DFT results

* aqueous half-reaction [Cu(NH3)2(H2O)4]²⁺ + e⁻ ⇌ [Cu(NH3)2]⁺ + 4 H2O: r2SCAN-D4/SMD//B3LYP-D4 with no outer waters and a literature proton hydration energy (remark: the same calculation in ωB97M-V/SMD missed its lab check; the method's mean absolute error on like measurements is 0.26 V) E°_red (vs. SHE) 0.47 V
* the aqueous half-reaction [Ir(NH3)3(H2O)3]⁴⁺ + e⁻ ⇌ [Ir(NH3)3(H2O)3]³⁺: LC-ωPBE-D3(BJ)/SMD//B3LYP-D4 with no outer waters and a literature proton hydration energy (remark: the same calculation in ωB97M-V/SMD missed its lab check; the method's mean absolute error on like measurements is 0.44 V) E°_red (vs. SHE) 2.96 V
* aqueous half-reaction [Mn(HO2)2(H2O2)(OH)(H2O)2] + e⁻ ⇌ [Mn(HO2)3(H2O)3]⁻, ligand, in any protonation state: peroxide: ωB97M-V/SMD//B3LYP-D4 with no outer waters and a literature proton hydration energy (remark: this method missed its lab check; the method's mean absolute error on like measurements is 0.49 V) E°_red (vs. SHE) 0.01 V
* the aqueous half-reaction [Fe(C2H3O2)(H2O)5]²⁺ + e⁻ ⇌ [Fe(C2H3O2)(H2O)5]⁺, ligand, in any protonation state: acetate: PBE0-D3(BJ)/SMD//B3LYP-D4 with no outer waters and a literature proton hydration energy (remark: the same calculation in ωB97M-V/SMD missed its lab check; the method's mean absolute error on like measurements is 0.38 V) E°_red (vs. SHE) 1.14 V
* aqueous half-reaction [Ni(OH)3(H2O)3] + e⁻ ⇌ [Ni(OH)3(H2O)3]⁻: r2SCAN-D4/SMD//B3LYP-D4 with 12 explicit outer waters (remark: the method's mean absolute error on like measurements is 0.30 V) E°_red (vs. SHE) 0.83 V
* aqueous half-reaction [MoOF5(OH)]²⁻ + H⁺ + e⁻ ⇌ [MoOF5]²⁻ + H2O: ωB97M-V/SMD//B3LYP-D4 with no outer waters (remark: this method missed its lab check; the method's mean absolute error on like measurements is 0.49 V) E°_red (vs. SHE) 1.57 V
* aqueous half-reaction [Ce(C2H5NO2)(OH)(H2O)5]³⁺ + H2O + e⁻ ⇌ [Ce(C2H4NO2)(H2O)7]²⁺, ligand, in any protonation state: glycinate: ωB97M-V/C-PCM//B3LYP-D4 with no outer waters and a literature proton hydration energy (remark: the same calculation in ωB97M-V/SMD missed its lab check) E°_red (vs. SHE) 2.00 V
* aqueous half-reaction [MoO2Cl2(OH)(H2O)]⁻ + H⁺ + e⁻ ⇌ [MoOCl2(OH)2(H2O)]⁻: ωB97M-V/SMD//B3LYP-D4 with 12 explicit outer waters (remark: the method's mean absolute error on like measurements is 0.19 V) E°_red (vs. SHE) 0.54 V
* the aqueous half-reaction [Fe(CN)6]³⁻ + e⁻ ⇌ [Fe(CN)6]⁴⁻, ligand, in any protonation state: cyanide: r2SCAN-D4/SMD//B3LYP-D4 with 12 explicit outer waters (remark: the method's mean absolute error on like measurements is 0.30 V) E°_red (vs. SHE) 0.62 V
* aqueous half-reaction [Ni(H2O)6]³⁺ + e⁻ ⇌ [Ni(H2O)6]²⁺: r2SCAN-D4/SMD//B3LYP-D4 with no outer waters and a literature proton hydration energy (remark: the same calculation in ωB97M-V/SMD missed its lab check; the method's mean absolute error on like measurements is 0.26 V) E°_red (vs. SHE) 3.06 V
* aqueous half-reaction [RuOF4(HF)] + 2 e⁻ ⇌ [RuF5(OH)]²⁻: ωB97M-V/SMD//B3LYP-D4 with no outer waters and a literature proton hydration energy (remark: this method missed its lab check; the method's mean absolute error on like measurements is 0.49 V) E°_red (vs. SHE) 2.40 V
* aqueous half-reaction [MoO3(OH)]⁻ + 2 H2O + e⁻ ⇌ [MoO(OH)5]²⁻: ωB97M-V/SMD//B3LYP-D4 with no outer waters and a literature proton hydration energy (remark: this method missed its lab check; the method's mean absolute error on like measurements is 0.49 V) E°_red (vs. SHE) -1.35 V